Computed values

F on C's site in 4H-SiC (space group P63mc) (4H polytype, hexagonal (h) C site, charge -1, F relaxed off the site, no free-carrier scattering, 1e20 defects/cm³, averaged over directions) was studied in HSE06 (partly with r²SCAN force constants) + T-matrix and Boltzmann transport (remark: the same calculation in r2SCAN missed its lab check on dopants that give free carriers; the defect's scattering is probably a little low; from a small supercell, whose images affect the defect strongly), where its lattice thermal conductivity at 200 K equals 285 W/(m K), its lattice thermal conductivity at 400 K equals 127 W/(m K) and its lattice thermal conductivity at 600 K equals 88.5 W/(m K).
the reaction 16 TiAl(s) + TiCpCl3(g) → 8 TiAl2(s) + 3/2 TiCl2(s) + 5/2 TiH2(s) + 5 TiC(s) was studied in optB88-vdW//rev-vdW-DF2 (remark: this method missed its lab check, putting depositions too far uphill), where its electronic reaction energy equals -12.17 eV, its reaction free energy with each gas at 1 bar (200 °C) equals -10.86 eV, its reaction free energy with each gas at 1 bar (300 °C) equals -10.49 eV and its reaction free energy with each gas at 1 bar (400 °C) equals -10.13 eV.
Within r2SCAN meta-GGA, Cl at the Σ13 (431) symmetric tilt grain boundary about [-111] in bcc Mo (one solute atom per 1.01 nm²) (remark: only its sign was checked against measurements) is found to have a Rice-Wang change in the work of separation per solute atom (negative if embrittling) (solute left where the cleavage finds it) of -4.46 eV and a change in the work of separation per area (solute left where the cleavage finds it) of -0.71 J/m².
a single Mo adatom on Ru(0001) with Ni in a quarter of its top layer was studied in transition-state theory on RPBE with r²SCAN+rVV10's prefactor (remark: not checked against measurements; the added element's arrangement is assumed), where its rate per path of hopping in the easiest direction (25 °C) equals 0.033 s⁻¹, its rate per path of hopping in the easiest direction (100 °C) equals 21 s⁻¹, its rate per path of hopping in the easiest direction (250 °C) equals 33000 s⁻¹ and its rate per path of hopping in the easiest direction (400 °C) equals 2e+06 s⁻¹.
An In atom (bonded to 6 O at 2.09 to 2.49 Å) in amorphous In-Ga oxide (In:Ga = 1:2) (defect-free, quenched sample 1) was studied in HSE06 on r²SCAN geometries (remark: such values missed their lab check, which had only other elements; a learned potential made the glass), where its quadrupole coupling C_Q of ¹¹⁵In equals -300 MHz.
NH* + O* → OH* + N* on W(110) was studied in harmonic transition-state theory on RPBE//rev-vdW-DF2, where its log10 of the forward rate constant in s⁻¹ (200 °C, per site at unit coverages) equals -3.5, its log10 of the forward rate constant in s⁻¹ (300 °C, per site at unit coverages) equals -0.6, its log10 of the forward rate constant in s⁻¹ (400 °C, per site at unit coverages) equals 1.4 and its log10 of the backward rate constant in s⁻¹ (300 °C, per site at unit coverages) equals 8.3.
Within ωB97M-V//ωB97X-D3(BJ), the gas-phase dissociation HfCl2(NEt2)⁺ (rearranged) → HfCl(NEt2) + Cl⁺ (remark: not checked against measurements; the spin-orbit correction may lower a closed shell slightly too much) is found to have a dissociation energy at 0 K of 11.84 eV.
Within LAK on r²SCAN geometries, InP (F-43m) with Si replacing 3.12% of the P atoms (6.1×10²⁰ cm⁻³) (periodic array of neutral dopants, at the undoped r2SCAN+rVV10 lattice, no spin-orbit coupling) (remark: not checked against measurements) is found to have a shift of the valence band edge on doping (aligned at the host's cores) of 0.153 eV, a spectral weight kept by the valence band edge of 87 %, a share of the valence band edge on Si of 6.7 %, a shift of the conduction band edge on doping (aligned at the host's cores) of 0.081 eV, a spectral weight kept by the conduction band edge of 97 % and a share of the conduction band edge on Si of 0.8 %.
Within transition-state theory on HSE06-D3(BJ) on r²SCAN+rVV10 geometries, one chlorine atom on defect-free free-standing single-layer hexagonal BN (remark: not checked against measurements; bonds of the sheet break open; the atom probably desorbs more easily than it passes; rough, by a factor of ten or more; no tunnelling) is found to have a log10 of the rate of crossing the barrier through the sheet in s⁻¹ (from where it lands, 25 °C) of -152.8 and a log10 of the rate of crossing the barrier through the sheet in s⁻¹ (from where it lands, 400 °C) of -61.5.
An H atom (of a hydroxyl; nearest O at 1.003 and 1.65 Å; its O has Ga at 1.90 Å (which has 4 O), Ga at 1.98 Å (3 O)) at interstitial H (charge -1; as a hydroxyl; nearest metals Ga at 2.5 Å, Ga at 2.7 Å, In at 2.8 Å, In at 3.0 Å and Ga at 3.2 Å) in In-Ga-Zn oxide (amorphous, 2:3:1 metal atomic ratio) was studied in LAK on r²SCAN geometries (remark: such values missed their lab check, which had only other elements; a learned potential made the glass; it may ionize in a larger cell; metals trap two of the electrons, and in HSE06 such forms are almost never as stable as charge +1), where its quadrupole coupling C_Q of ²H equals 0.190 MHz and its field-gradient asymmetry η equals 0.07.
a neutral O atom interacting with a neutral Ru atom in vacuum (lowest electronic state found, relative to the separate atoms) was studied in scalar-relativistic Hartree-Fock (remark: not checked against measurements), where its interaction energy (0.45 Å apart) equals 960.1 eV, its interaction energy (0.5 Å apart) equals 712.5 eV, its interaction energy (0.6 Å apart) equals 389.3 eV, its interaction energy (0.7 Å apart) equals 210.2 eV, its interaction energy (0.8 Å apart) equals 115.3 eV and its interaction energy (0.9 Å apart) equals 64.44 eV.
The reaction aniline → C6H6N* + H* (by C-H scission, with the H going to the surface's N) on clean TiN(100) (1.16 nm² cell) was studied in optB88-vdW//r²SCAN+rVV10 (remark: r2SCAN+rVV10 missed its lab check on barriers), where its activation barrier (from the adsorbed state) equals 1.57 eV and its transition-state energy (relative to the separated reactants) equals 0.26 eV.
The reaction O-H* + MoO2Cl2 → O-MoO2Cl* + HCl at a full inhibitor layer of acetic acid (bound by AcOH + OH* → C2H3O2* + H2O; 3.4 per nm²), less one molecule per cell, on amorphous WO₃ with 4.1 OH/nm² (model of the native oxide on W) (1.46 nm² cell) was studied in HSE06-D3(BJ)//r²SCAN+rVV10 (remark: not checked against measurements; one patch of a glass that a learned potential made), where its transition-state energy (relative to the separated reactants) equals 0.12 eV, its activation barrier (from the adsorbed state) equals 1.13 eV, its shift of the transition-state energy by the inhibitor (inhibited less uninhibited surface, each at its best site) equals 0.44 eV and its reaction energy (from the separated reactants to the adsorbed products) equals -0.15 eV.
Within LAK on r²SCAN geometries, a Zn atom (bonded to 4 O; 2.68 Å from the defect) at interstitial H (charge -1; as H on metal; nearest metals In at 1.8 Å, Ga at 2.6 Å, Zn at 2.7 Å, Zn at 2.7 Å and In at 2.7 Å) in amorphous In-Ga-Zn oxide (In:Ga:Zn = 2:1:1) (remark: such values missed their lab check; a learned potential made the glass; usually not the lowest form at this charge; includes a lasting rearrangement of the glass) is found to have a quadrupole coupling C_Q of ⁶⁷Zn of 21.2 MHz.
Within r2SCAN meta-GGA, an O atom (bonded to 1 In and 3 Zn; 3.27 Å from the defect) at an O vacancy (charge +2; the missing O was bonded to 3 In; nearest metals In at 2.1 Å, In at 2.3 Å, In at 2.9 Å, Zn at 2.9 Å and Zn at 3.1 Å) in amorphous In-Zn oxide (In:Zn = 1:5) (remark: such values missed their lab check; a learned potential made the glass; includes a lasting rearrangement of the glass) is found to have a quadrupole coupling C_Q of ¹⁷O of 1.79 MHz and a field-gradient asymmetry η of 0.81.
One H2O molecule in hydrogenated amorphous silicon carbon nitride (SiCN:H) with 39 at.% H (model composition Si₃₆N₂₂C₂₈H₅₄) (at one cell's lowest site, centred 1.84 Å from the nearest atom of the undisturbed glass, closest contact O to H 1.83 Å, at rest) was studied in r²SCAN+rVV10 (remark: the glass is a bond-switching model; for the intact gas, which may also react with the glass), where its Bader charge of the molecule equals -0.03 e, its longest bond length in the molecule equals 0.984 Å, its largest displacement of an atom of the glass equals 0.17 Å and its strain energy of the glass equals 0.06 eV.